Simulation summary

[TASK] an O vacancy with added NH near the interface of Al2O3 on Al0.25Ga0.75N(0001), 0.8 Å into the amorphous Al2O3 from interface 1, the Ga face, (0001), of Al0.25Ga0.75N against Al2O3 (remark: one site in one model; shallow levels aren't counted): stable charge state for EF from EV to EC in Al0.25Ga0.75N = 0.00 e
[DFT-r2SCAN] three-N-backbonded Ga dangling bond plus OH near the interface between SiO2 and the polar faces of Al0.25Ga0.75N, in the Al0.25Ga0.75N layer, 0.6 Å from its metal-polar (0001) boundary with SiO2 (interface 1) (remark: one site in one model; shallow levels aren't counted; a lower structure may be missing; the passivant also bonds to other atoms): stable charge state for EF from EV to EC in Al0.25Ga0.75N = 0.00 e